| crystal | space group | system | method | remark | result |
|---|---|---|---|---|---|
| bare Si(111), with adatoms and rest atoms (2×2) | - | Cl atom (bonded to Si of the surface) of reacted MoO2Cl2 (split into ClMoO2 (on Si) and Cl (on Si)), coverage 0.65 per nm² | HSE06 ΔSCF on r2SCAN+rVV10 geometries | its lab check passed, but had no case like this; the real surface's full reconstruction is left out; other products may be lower; less sure, as electrons probably drifted into a level that the hole pulls down | BE(Cl 2p3/2) relative to E_vac of the surface prior to adsorption (single-line experimental calibration) 203.69 eV |
| SiHCl3* → SiCl3* + H* on Br-precovered, Si-terminated tetragonal MoSi2(112) (6.5 Br/nm²) | - | A = 1.24 nm² | rev-vdW-DF2 | this method missed its lab check on clean surfaces' barriers; the layer has a lower arrangement that the search missed; the surface itself rearranges; counts from the reactant's rearranged layer; the top may be too high, as its layer is in a higher form than the reactant's; it binds differently on the clean surface | ΔΔE_TS (covered − clean, each vs. gas phase) 1.17 eV |
| wurtzite GaN | P63mc | Ca on Ga's site next to Si on Ga's site, charge 0, C1 symmetry, local vibrational mode: the highest of 9, mainly a stretch of N-Si | r2SCAN | - | harmonic vibrational frequency 883 cm-1; harmonic frequency with the defect's ²⁸Si replaced by ³⁰Si 876 cm-1; harmonic vibrational frequency with one ¹⁴N atom 1.72 Å from the defect's Si replaced by ¹⁵N 862 cm-1 |
| α-quartz SiO2 | P3221 | Zr_Si-C_Si complex, charge -1, spin 1/2, about C1 symmetry, nucleus: Si with 4 O at 1.61 to 1.63 Å, 2.57 Å from the atom with the most spin | HSE06 | a lower, rearranged state exists; the isotropic part lacks core polarization | isotropic part of the ²⁹Si hyperfine tensor -6.99 MHz; ²⁹Si anisotropic hyperfine parameter b (with A∥ = a + 2b) -1.38 MHz |
| hexagonal CdS | P63mc | wurtzite phase, under uniaxial tensile stress in the [2-1-10] direction | r2SCAN | - | volumetric strain at a tensile strain of 15% 0.0 %; volumetric strain at a tensile strain of 15.6% -0.3 %; volumetric strain at a tensile strain of 16.2% -0.5 %; volumetric strain at a tensile strain of 17.5% -1.1 %; volumetric strain at a tensile strain of 19.1% -2.1 %; volumetric strain at a tensile strain of 19.5% -2.6 % |
| a single V adatom on Pd(100) | - | - | RPBE | the same calculation in r2SCAN+rVV10 missed its lab check on barriers; the adatom is metastable, as it's lower once it enters or rearranges the surface; the program warned about an electronic state; the slab's magnetism may be an artefact | adatom migration barrier for hopping in the most favorable direction 1.359 eV; adatom–substrate atom exchange barrier 0.036 eV |
| ZnO with 25% cation-site Ca doping in the layered-hexagonal (h-BN-type) phase, layers held planar | - | pinned to the wurtzite polymorph's (0001) surface mesh, biaxial in-plane strain of +2%, cation disorder from a single Zn36Ca12O48 SQS | PBEsol | not checked against measurements | lattice parameter a 3.432 Å; lattice constant c 4.755 Å |
| cubic GaAs | F-43m | substitutional As on the Ga site at the As core of the vacancy Frank partial, Burgers vector b = 1/3⟨111⟩, dislocation line ∥ ⟨110⟩, stacking fault plane (111), most stable core found, defect spacing along the line 16.0 Å | HSE06 on r2SCAN geometries | the same calculation in r2SCAN missed its lab check in Si; the clean core has a lower form, which was corrected for | segregation energy from the bulk (charge state +1) to the dislocation core (charge state 0), Fermi level at mid-gap, sign chosen so that positive means attraction 1.42 eV; segregation energy to the dislocation for charge state +1, sign chosen so that positive means attraction 0.99 eV; segregation energy to the dislocation for charge state 0, sign chosen so that positive means attraction 1.60 eV |